DFT results

crystal & symmetry & system & theory & remark & surface energy σ [J m-2] & experiment \\
\hline
AgAl & P-3m1 & (10-10) face, 10.3 Å film & r²SCAN & doubtful: it includes the strain energy of another functional's geometry & 0.9 & - \\
MnP-type NiGe & - & (100) face, 10.8 Å film & revPBE & doubtful: it includes the strain energy of another functional's geometry & 1.5 & - \\
Cu$_2$MnSn & Ama2 & (100) face, 8.5 Å film & MACE-MPA-0 (machine-learned potential) & not the ground state & 0.9 & - \\
chalcopyrite CuGaSe$_2$ & I-42d & (110) face, 9.9 Å film & MACE-MPA-0 (machine-learned potential) & - & 0.4 & - \\
chalcopyrite CdSnAs2 & I-42d & (110) surface, 4.3 Å film & r²SCAN & - & 0.5 & - \\
HfZrO4 & P21 & (001) surface, 10.4 Å film & WC & doubtful: it includes the strain energy of another functional's geometry & 2.4 & - \\
Sc$_2$TiSiO$_7$ & Cm & (010) face, 8.8 Å film & SevenNet-0+D3(BJ) (machine-learned potential) & - & 1.5 & - \\
hcp Ti & - & (11-20) face, 10.3 Å film & GGA-PBE & - & 1.9 & Ti (P63/mmc): mean surface energy 1.7 J/m² \\
SrCaPBr & P4/mmm & (110) face, 6.1 Å film & DFT-LDA & doubtful: it includes the strain energy of another functional's geometry & 0.4 & - \\
OsPt4 & R-3m & (10-11) surface, 7.1 Å film & GGA-PBEsol & - & 2.3 & - \\
tetragonal Pt$_2$Si & - & (101) face, 9.8 Å film & GGA-PBEsol & - & 1.5 & - \\
InN & - & (11-20) face, 5.3 Å film & GGA-PBEsol & - & 1.5 & - \\
CoNiAl$_2$ & I4/mmm & (100) face, 8.1 Å film & PET-OMat-S (machine-learned potential) & - & 1.8 & - \\
Ni$_3$In$_2$Sb$_2$ & Cm & (010) face, 8.1 Å film & DFT-LDA & doubtful: it includes the strain energy of another functional's geometry & 1.2 & - \\
Mg$_3$Zn$_2$O$_5$ & C2/m & (100) face, 4.3 Å film & GGA-PBE & doubtful: it includes the strain energy of another functional's geometry & 2.6 & - \\
Ga$_3$PAsSb & P3m1 & (11-20) face, 6.2 Å film & MS2 & doubtful: it includes the strain energy of another functional's geometry & 0.7 & - \\